DFT results

Task: estimate the DD-r2SCANH with spin-orbit coupling result for zirconium germanate (ZrGeO4) (#141).
Answer: calculated band gap 7.33 eV

Q: What does DFT (r2SCAN) give for TiW7 (#123)?
A: The calculated band gap is 0.00 eV.

Q: What does hybrid DFT (HSE06) give for B1 magnesium selenide?
A: The calculated band gap is 2.66 eV.
In experiments on MgSe (zincblende, F-43m), the band gap is 4.0 eV.

Q: What does hybrid DFT (HSE06) give for lapieite (CuNiSbS3)?
A: The calculated band gap is 1.34 eV.

Q: What does r2SCAN+rVV10 give for Y3InSe6 (#36)?
A: The calculated band gap is 1.82 eV.

Task: estimate the DD-r2SCANH with spin-orbit coupling result for chalcopyrite silver indium sulfide.
Answer: calculated band gap 1.74 eV
Experimentally, AgInS2 (I-42d) has a band gap of 1.9 eV (chalcopyrite).

Q: What does r2SCAN+rVV10 give for ordered Hf0.5Ti0.5N (#123)?
A: The calculated band gap is 0.00 eV.

Task: estimate the DFT (r2SCAN) result for BaZnMoF7 (P21/c).
Answer: calculated band gap 3.10 eV

Q: What does DFT (r2SCAN) give for YAu3 (#59)?
A: The calculated band gap is 0.00 eV.

Q: What does DFT (r2SCAN) give for matsubaraite (Sr4Ti5Si4O22) (#12)?
A: The calculated band gap is 2.42 eV.

Q: What does DFT (r2SCAN) give for Gd2TiO5 (Pnma)?
A: The calculated band gap is 3.76 eV.

Q: What does hybrid DFT (HSE06) give for CdSc2S4 (Fd-3m)?
A: The calculated band gap is 1.97 eV.
Experimentally, it has a band gap of 2.3 eV (spinel).